Simulation summary

| formula | space group | case | method | remark | result | experimental value |
|---|---|---|---|---|---|---|
| Ti$_{3}$Si$_{5}$C$_{8}$ | Pm, monoclinic | Ge$_{C}$ defect (site 3 of 8), 1 in 16 | GGA-PBEsol | - | theoretical widest band gap in the vicinity of the Fermi level 0.210 eV; theoretical HOMO-LUMO gap 0.210 eV | - |
| CuH$_{6}$N$_{2}$Br | C2/c, monoclinic | - | HSE06+D3(BJ) | - | theoretical widest band gap in the vicinity of the Fermi level 3.540 eV; theoretical HOMO-LUMO gap 3.540 eV | - |
| In4AlP2As3 | P1 | neutral P-on-In antisite (site 3 of 4), 30-atom cell | r²SCAN | - | theoretical widest band gap in the vicinity of the Fermi level 0.355 eV; theoretical HOMO-LUMO gap 0.355 eV | - |
| VB2F8 | C2/m | - | BEEF-vdW | - | theoretical widest band gap in the vicinity of the Fermi level 1.880 eV; theoretical HOMO-LUMO gap 1.880 eV | - |
| arsenopyrite-type iridium pernitride | - | Cr$_{Ir}$ defect, 1 in 16 | HSEsol | doubtful: the moment doesn't fit the electron count, so bands are partly filled on this k-mesh | theoretical widest band gap in the vicinity of the Fermi level 0.624 eV; theoretical HOMO-LUMO gap 0.000 eV; total magnetization of the cell 2.498 μB; maximum local spin moment 2.695 μB | - |
| YLuSc$_{2}$O$_{6}$ | R3, rhombohedral | - | DD-RSH-CAM | - | theoretical widest band gap in the vicinity of the Fermi level 7.705 eV; theoretical HOMO-LUMO gap 7.705 eV | - |
| KNaPtTe$_{2}$ | Cmc2$_{1}$, orthorhombic | Sb$_{Te}$ defect (7-fold site), 1 in 12 | r2SCAN0 | doubtful | theoretical widest band gap in the vicinity of the Fermi level 1.654 eV | - |
| wolframite nickel(II) tungstate | - | Sb$_{Ni}$ defect, 1 in 4 | HSE | not the ground state | theoretical widest band gap in the vicinity of the Fermi level 1.361 eV; theoretical HOMO-LUMO gap 0.163 eV; total magnetization of the cell 5 μB; maximum local spin moment 1.756 μB | undoped NiWO4 (wolframite, P2/c): band gap = 2.97 eV |
| SrMnTeO$_{6}$ | P312, trigonal | neutral H$_{i}$ defect, 27-atom cell | HSE | doubtful | theoretical widest band gap in the vicinity of the Fermi level 1.355 eV | - |
| KAgCdSe2 | P-1 | Cu substituting for Ag (site 2 of 2), 1 in 6 | GW (G0W0 from r2SCAN) | - | theoretical widest band gap in the vicinity of the Fermi level 2.785 eV; theoretical HOMO-LUMO gap 2.785 eV | - |
| YLuF$_{6}$ | Fm$\bar{3}$m, cubic | neutral Y$_{i}$ defect, 32-atom cell | PBE0@PBE | - | theoretical widest band gap in the vicinity of the Fermi level 7.474 eV; theoretical HOMO-LUMO gap 2.065 eV; total magnetization of the cell 1 μB; maximum local spin moment 0.206 μB | - |
| Ga2Si2O7 | C2/m | - | DD-r2SCANH | - | theoretical widest band gap in the vicinity of the Fermi level 7.533 eV; theoretical HOMO-LUMO gap 7.533 eV | - |
| Ba$_{2}$BiI | R$\bar{3}$m, rhombohedral | - | DD-r2SCANH | - | theoretical widest band gap in the vicinity of the Fermi level 1.832 eV; theoretical HOMO-LUMO gap 1.832 eV | - |
| SrBi$_{2}$O$_{4}$ | C2/m, monoclinic | H$_{O}$ defect (site 3 of 4), 1 in 16 | r2SCAN+D3(BJ) | - | theoretical widest band gap in the vicinity of the Fermi level 2.850 eV; theoretical HOMO-LUMO gap 0.000 eV | - |
| In$_{8}$Te$_{3}$Se$_{4}$S | P3m1, trigonal | - | HISS+SOC | - | theoretical widest band gap in the vicinity of the Fermi level 0.909 eV; theoretical HOMO-LUMO gap 0.909 eV | - |
| NiBi2F8 | - | neutral Bi vacancy in a sheet, 33-atom cell | LDA+U | - | theoretical widest band gap in the vicinity of the Fermi level 1.321 eV; theoretical HOMO-LUMO gap 0.119 eV | - |